Computed values

Formula & Symmetry & System & Functional & Remark & Result \\
\hline
zinc-blende SiGe & F-43m & S on Si's site, an ordered alloy, in its lowest form at each charge & HSE & not checked against measurements & triply degenerate eigenvalue of the elastic dipole tensor (q = +1, E$_F$ = E$_v$, > 0 for dilatation of the crystal) 2.2 eV \\
Au & Fm-3m & Si on Au's site & GGA-PBEsol & this method missed its lab check & principal value of the isotropic elastic dipole tensor, P (positive = expansive) -1.7 eV \\
Ir & - & substitutional Si impurity & GGA-PBEsol & this method missed its lab check & principal value of the isotropic elastic dipole tensor, P (positive = expansive) -3.8 eV \\
Rh & - & substitutional Zr impurity & GGA-PBEsol & this method missed its lab check & principal value of the isotropic elastic dipole tensor, P (positive = expansive) 11.0 eV \\
W & Im-3m & Ga on W's site & RPBE & the same calculation in PBEsol missed its lab check & principal value of the isotropic elastic dipole tensor, P (positive = expansive) -1.7 eV \\
Nb & - & substitutional Mg impurity & r²SCAN & the same calculation in PBEsol missed its lab check & principal value of the isotropic elastic dipole tensor, P (positive = expansive) 2.1 eV \\
Si & - & substitutional Sc impurity, lowest-energy configuration for each charge state & r²SCAN & - & triply degenerate eigenvalue of the elastic dipole tensor (q = -1, E$_F$ = E$_v$, > 0 for dilatation of the crystal) 8.9 eV \\
GaP & - & Mn-for-Ga substitution, lowest-energy configuration for each charge state & r²SCAN & not checked against measurements & triply degenerate eigenvalue of the elastic dipole tensor (q = -1, E$_F$ = E$_v$, > 0 for dilatation of the crystal) 1.5 eV \\
NiSi$_2$ & Fm-3m & In-for-Si substitution & GGA-PBEsol & not checked against measurements & principal value of the isotropic elastic dipole tensor, P (positive = expansive) 8.4 eV \\
C & Fd-3m & Ni on C's site, in its lowest form at each charge & HSE & - & triply degenerate eigenvalue of the elastic dipole tensor (q = -1, E$_F$ = E$_v$, > 0 for dilatation of the crystal) 26.0 eV \\
Al & Fm-3m & Cd on Al's site & RPBE & the same calculation in PBEsol missed its lab check & principal value of the isotropic elastic dipole tensor, P (positive = expansive) 3.7 eV \\
Cu & Fm-3m & Pd on Cu's site & r²SCAN & the same calculation in PBEsol missed its lab check & principal value of the isotropic elastic dipole tensor, P (positive = expansive) 4.1 eV \\
MgO & - & Ti-for-Mg substitution, lowest-energy configuration for each charge state & HSE & the supercell may bias an open shell's anisotropy; not checked against measurements & one third of the trace of the isotropic elastic dipole tensor, Tr(P)/3, in the 0 charge state (positive if the defect expands the lattice) 3.9 eV \\
rock-salt TiN & Fm-3m & interstitial O, in the lowest form on its migration path & GGA-PBEsol & not checked against measurements & principal value of the isotropic elastic dipole tensor, P (positive = expansive) 21.0 eV \\
Ta & Im-3m & vacancy, most stable configuration on the diffusion path & GGA-PBEsol & this method missed its lab check & principal value of the isotropic elastic dipole tensor, P (positive = expansive) -10.0 eV \\
beta-SiC & - & C vacancy, lowest-energy configuration for each charge state & r²SCAN & not checked against measurements & triply degenerate eigenvalue of the elastic dipole tensor (q = +2, E$_F$ = E$_v$, > 0 for dilatation of the crystal) -0.1 eV \\